DFT-r2SCAN run on Zr5InGa2 intermetallic (space group I4/mcm) finished: computed band gap = 0.00 eV
r2SCAN+rVV10 run on gold tin selenide AuSnSe2 (space group R-3m), 119Sn Mössbauer parameters finished: isomer shift against CaSnO3 or SnO2 (Sn) = 2.86 mm/s, quadrupole splitting (Sn) = -0.11 mm/s, field gradient Vzz (Sn) = 1.27 ×10²¹ V/m², field gradient's asymmetry (Sn) = 0.00
DFT-r2SCAN run on Ir6ZnGa5 intermetallic (space group Cmmm) finished: plasma frequency = 5.12 eV, rms Fermi velocity = 10.1 ×10⁵ m/s, resistivity times mean free path = 21.2 ×10⁻¹⁶ Ω m², lowest plasma frequency = 5.12 eV, highest plasma frequency = 5.14 eV, resistivity times mean free path along best axis = 21.1 ×10⁻¹⁶ Ω m²
DFT-r2SCAN run on Ba2Au6ZnSn (space group C2/m) finished: mean Bader basin volume (Ba) = 28.4 Å³, mean Bader basin volume (Au) = 27.6 Å³, mean Bader basin volume (Zn) = 13.8 Å³, mean Bader basin volume (Sn) = 22.7 Å³
DFT-r2SCAN run on ScMg14Ag intermetallic (space group P4/mmm) finished: nearest neighbours (Mg–Ag) = 2.94 Å, nearest neighbours (Mg–Mg) = 3.01 Å, nearest neighbours (Sc–Mg) = 3.10 Å
r2SCAN+rVV10 run on sodium barium strontium arsenide Na4Ba2SrAs4 (space group Immm) finished: hole mass (along b) = 0.31 m_e, hole mass (along a) = 0.71 m_e, hole mass (along c) = 2.1 m_e
r2SCAN+rVV10 shifted to the HSE06 gap run on manganese antimony telluride (space group C2/m) finished: computed onset above band gap = 0.23 eV, onset of direct absorption at 10 per μm = 1.38 eV, direct absorption at 589 nm = 53 per μm, efficiency of an ideal solar cell 0.5 μm thick by direct absorption = 25.8 %
r2SCAN+rVV10 run on potassium tin bromide K2SnBr4 (space group P2_12_12) finished: elastic constant (C44) = 7.5 GPa, elastic constant (C55) = 11.9 GPa, elastic constant (C66) = 8.3 GPa